formula; space group; case; functional; remark; result
D03 Fe3Ga; Fm-3m; W substituting for Fe (next to 4 Fe and 4 Ga), 1 in 24; PBEsol+DMFT; -; "largest screened d-shell local moment in the paramagnetic phase 2.290 Bohr magnetons; largest instantaneous d-shell moment m_inst 2.584 Bohr magnetons"
trigonal HfZrNbS₆; P312; free-standing 2D crystal, 4 layers thick; HSEsol; -; density of states N(E) averaged over approximately EF ± 0.2 eV 0.391 states/eV per atom
tetragonal CaAl₂Se₄; I422; -; evGW0@r2SCAN; -; calculated band gap Eg 4.50 eV
orthorhombic Ti₃NbC₂N₂; Cmmm; neutral titanium vacancy (VTi) (next to 2 C and 4 N), 32-atom simulation cell; r2SCAN+SOC; -; density of states N(E) averaged over approximately EF ± 0.4 eV 0.286 states/eV per atom
monoclinic GaIn₄As₂Sb₃; Cm; -; r²SCAN; -; volume per atom 31.3 Å3/atom
tetragonal Fe₃Co₅; I4/mmm; -; MEAM (force field); doubtful: it relaxed to a cell whose proportions differ from the given one's by over 8%; "polycrystalline shear wave velocity 3.128 km s⁻¹; Debye temperature from elastic constants 463.0 K"
rhombohedral Ca₂Rh₃Zn; R-3m; zinc-site gallium (GaZn), 1 of 4 replaced; WC; -; density of states N(E) averaged over approximately EF ± 0.4 eV 0.844 states/eV per atom
orthorhombic NbV₂Ir₅; Amm2; -; r²SCAN; -; average distance between Nb and its 12 nearest neighbours 2.729 Å